Calculated properties

1. a-InGaZnO (In:Ga:Zn = 1:1:2), In atom (with a share of the trapped electrons; neighbours O at 2.10, 2.10, 2.12 and 2.13 Å; nearest metal In at 2.93 Å; 2.44 Å from the defect) at an O vacancy (charge 0; the missing O was bonded to 2 In and 1 Ga; nearest metals In at 2.0 Å, In at 2.4 Å, Ga at 2.6 Å, Zn at 3.1 Å and In at 3.8 Å): r2SCAN (remark: a learned potential made the glass) s-electron gain inside the atomic sphere vs. the same atom with no defect 0.05
2. gaseous SnCl2(OSiH3), name: dichloro(siloxo)tin: ωB97M-V//ωB97X-D3(BJ) (remark: not checked against measurements) electron affinity (adiabatic) 4.08 eV
3. reactant complex (RC) for the ligand-exchange reaction TaCl₅ + SiH₃N(CH₃)₂ → Ta(N(CH₃)₂)Cl₄ + SiH₃Cl in the gas phase, singlet state: r2SCAN-D4//ωB97X-D3(BJ) (remark: not checked against measurements) H(298 K) − ΣH(free reactants, 298 K) -72.7 kJ mol⁻¹
4. a free-standing (110) film of 5 cation layers cut from polar orthorhombic (Pmn21) HfO2, indexed on a 3.4 × 5.1 × 3.8 Å cell, with 2 H2O taken up on each face per 47 Å² cell: one-shot HSE06 on r2SCAN+rVV10 orbitals and geometries (remark: the same calculation in r2SCAN+rVV10 missed its lab check) γ_surf (mean of both faces, relative to the crystal and free H2O at 0 K) 0.37 J/m^2, binding energy per adsorbed H₂O relative to the pristine film (negative for favorable binding) -1.337 eV
5. otherwise hydrogen-covered, 2×1-reconstructed (001) surface of silicon, reaction F* + H* → HF(g) (recombinative desorption) at the two atoms of one dimer (Si-F and Si-H), lateral cell size 2.36 nm²: HSE06-D3(BJ)//r2SCAN+rVV10 with a CCSD(T) cluster correction (remark: not checked against measurements) reaction energy to the separated products 3.14 eV, reaction energy (to the adsorbed products, before desorption) 2.95 eV, ΔE_des (gaseous product) 0.19 eV
6. rutile tin(IV) oxide (P4₂/mnm, #136), rhodium on the tin site (Rh_Sn), charge -1, atom: O with 2 Sn at 2.03 to 2.04 Å and 1 Rh at 2.05 Å, 2.1 Å from the defect: r2SCAN net Bader charge on O in the ground state -1.19 e, O Bader charge variation ΔQ with respect to the perfect lattice 0.10 e
7. a-Si₃N₄ with 4.3 NH₂/nm² and 4.3 NH/nm², reaction [C8H17O3P]H* + MoCl5 → [C8H17O3P]MoCl4* + HCl at a full inhibitor layer of octylphosphonic acid (bound by OctPO3H2 + NH2* → PC8H18O3* + NH3; 4.3 per nm²), at a gas pressure of 10 Pa, in a 1.16 nm² simulation cell: transition-state theory on HSE06-D3(BJ)//r2SCAN+rVV10 (remark: not checked against measurements; a chelated product may be lower; from a constrained structure, not a true saddle; its edge-sharing tetrahedra may be unusually reactive; one patch of a glass that a learned potential made; the products lie above the transition state; the slab has a lower form; with estimated vibrations) log10 of the site-normalised net rate (s⁻¹) at 250 °C, parallel reactions not considered -17.6, log10 of the site-normalised net rate (s⁻¹) at 400 °C, parallel reactions not considered -14.2, log10 of the site-normalised net rate (s⁻¹) at 550 °C, parallel reactions not considered -11.9
8. amorphous SiO₂ surface with an OH density of 4.1 nm⁻², reaction O-H* + Si2Cl6 → O-Si(SiCl3)Cl2* + HCl, slab cell with a surface area of 1.45 nm²: r2SCAN+rVV10 (remark: one patch of a glass that a learned potential made; the slab has a lower form) d_Si-O (new bond, product state) 1.63 Å
9. anatase TiO2 (I41/amd), Ge on Ti's site, charge +1, spin 1/2, about Cs symmetry, nucleus: O with 1 Ge at 1.88 Å and 2 Ti at 1.93 to 2.04 Å, 2.64 Å from the atom with the most spin, mean of 2 alike: HSE06 ¹⁷O HFC principal value Aii (lowest in magnitude) -0.54 MHz, ¹⁷O HFC principal value Aii (second largest in magnitude) -0.69 MHz, ¹⁷O A-tensor eigenvalue of largest magnitude -20.9 MHz, core correction A1c to the ¹⁷O Fermi-contact hyperfine coupling 5.42 MHz
10. cleavage of adsorbed CHNH into adsorbed CNH and one H adatom on the Si-terminated (021) face of TiSi₂ in the C49 structure (lattice constants ordered a < c < b): rev-vdW-DF2 dTS(C-H), breaking bond 1.60 Å, abs(ν_imag) at the TS, rigid slab 943 cm^-1, q_Bader(ads) at the TS -2.04 e, ΔE_ZPE‡ for the forward reaction -0.17 eV
11. Al₂O₃ (amorphous, bare surface), tetrakis(ethylmethylamido)hafnium adsorbed, at a gas pressure of 10 Pa, in a 1.11 nm² simulation cell: transition-state theory on HSE06-D3(BJ)//r2SCAN+rVV10 (remark: not checked against measurements; crowded by its periodic images; includes a rearrangement of the surface; one patch of a glass that a learned potential made) log10 of the fractional coverage of physisorbed or chemisorbed intact molecules in equilibrium with the gas at 250 °C, not counting reactions 0.0
12. bare Ru(0001), surface Ru atom (bonded to 9 Ru, and to Se of the adsorbate; level with the adsorbate-free surface's top heavy atom) beside intact adsorbed H2Se, coverage 0.99 per nm²: r2SCAN ΔSCF on r2SCAN+rVV10 geometries (remark: its lab check passed, but had no case like this; at best metastable, as a reacted form is lower) Ru 3d5/2 BE (vs. EF, one-point calibration to experiment) 279.72 eV, ruthenium 3d5/2 core-electron binding energy shift (ΔCEBE) from the same level in the substrate -0.28 eV, initial-state term of ΔEB(Ru 3d5/2) relative to the substrate line -0.29 eV, ΔBE_final(Ru 3d5/2) vs. substrate peak 0.01 eV